First-principles data

PbInSbBr₆ [P-31c] by r²SCAN+rVV10 => convex hull distance ΔE_hull 130 meV atom⁻¹, E_coh 2.70 eV atom⁻¹, ρ_calc 4.66 g/cm³, DFT+SOC formation energy -0.729 eV atom⁻¹
Cu₄AgSb [F-43m] by DFT (r2SCAN) (remark: metallic, and in good metals electrons carry most of the heat) => Pugh's ratio B/G 2.54, longitudinal wave speed cL 4.45 km s⁻¹, speed of sound (transverse waves) 2.26 km s⁻¹, vm 2.53 km s⁻¹, Debye temperature 310 K, minimum lattice thermal conductivity κ_min 0.84 W/m-K
HfCo₄Al₈ [I4/mmm] by DFT (r2SCAN) (remark: metallic, and in good metals electrons carry most of the heat) => Pugh's ratio B/G 1.54, longitudinal wave speed cL 7.01 km s⁻¹, speed of sound (transverse waves) 4.14 km s⁻¹, vm 4.59 km s⁻¹, Debye temperature 574 K, minimum lattice thermal conductivity κ_min 1.5 W/m-K
CaLuCuSe3 [Cmcm] by DFT (r2SCAN) => energy spacing of the two uppermost valence bands 0.00 eV
Sr₂HgI₄ [R-3m] by r²SCAN+rVV10 => average Bader volume of Sr 20.4 Å3, average Bader volume of Hg 49.4 Å3, average Bader volume of I 55.2 Å3
RbAgHg2Br6 [C2/c] by r²SCAN+rVV10 => number of electrons in occupied 4p states per Br atom 5.6, occupied Br 4p band center relative to the valence band maximum -1.84 eV
Mg2Pd5Pt [Pbam] by DFT (r2SCAN) => bare conduction-electron plasma energy Ep 5.07 eV, smallest eigenvalue of the unscreened plasma frequency tensor 4.80 eV, plasmonic FOM (−Re ε/Im ε) at 633 nm 0.38, solar absorptance of an opaque sample 31 %, luminous transmittance of a 10 nm thick film 25 %, spectral extent of optical hyperbolicity 0.00 eV
CaSn₂O₄ [Imma] by r²SCAN shifted to the HSE06 gap => refractive index na at 589 nm 2.38, RI at 589 nm (along b) 2.26, refractive index at 589 nm for light polarized along c 2.25